rev-vdW-DF2 gives MeCp-precovered Rh(211) (1.7 ligands/nm²) with adsorbed N2H4 (surface cell area 1.78 nm²) (remark: the layer has a lower arrangement that the search missed) a shortest bond from adsorbate N to surface Rh of 2.15 Å, a longest N-H bond length within the adsorbate of 1.04 Å and a N-N bond length within the adsorbate of 1.46 Å.

rev-vdW-DF2 predicts that the cleavage of one Cl atom from adsorbed SiClI2 to form SiI2* and Cl* on the Sc/Si termination of ScSi(010) (axes chosen so that c < a < b) (remark: this method missed its lab check; a reactant or product has no intact minimum; further bonds break past the saddle) has an activation barrier from the adsorbed reactant of 0.49 eV.

DFT-HSE06 gives a Si vacancy near the interface of HfO2/SiO2 on Si0.75Ge0.25(001) strained to Si (7.3 Å into the Si0.75Ge0.25 from interface 4, the lower (001) face of Si0.75Ge0.25 against SiO2, at a site bonded to 1 Ge + 3 Si) (remark: one site in one model; a nearby site is lower; a lower state of another sort isn't counted; includes a wider rearrangement of the stack; the carrier is trapped on other atoms nearby; not converged with the cell's size; this method missed its lab check) an effective correlation energy U (charge 0) of 0.27 eV.

DFT-HSE06 predicts that the Mg(Hf)-Ti(Hf) complex in monoclinic HfO2 (total magnetization (μB): 1 for q = -1, 0 for q = -2) (remark: one charge is never the lowest (negative U); such barriers missed their lab check, and real ones can be far lower) has a classical capture barrier from the configuration-coordinate curves (electron capture at charge -1) of 2.02 eV.